Computed values

Compound  System  Method  Remark  Result
methylated amorphous SiO2 (a model of SiOCH), with 2.8 Si-CH3 and 1.4 OH per nm²  reaction O-H* + acetone → O-(acetone·H)*, 1.45 nm² cell  r²SCAN+rVV10  this method missed its lab check on barriers; one patch of a glass that a learned potential made; the slab may have a lower form  activation barrier (from the adsorbed state) 1.82 eV; transition-state energy (relative to the separated reactants) 0.99 eV
Cl-terminated Si(001)-(2×1) under +1.5% in-plane strain  reaction SiCl2(g) + Cl* → SiCl3* (insertion in a surface bond) at a surface Si atom, 2.44 nm² slab cell  r²SCAN+rVV10  not checked against measurements  activation barrier (from the adsorbed state) 0.28 eV; transition-state energy (relative to the separated reactants) 0.01 eV; reverse barrier 1.77 eV; overall barrier (largest rise from any state to a later one) 0.28 eV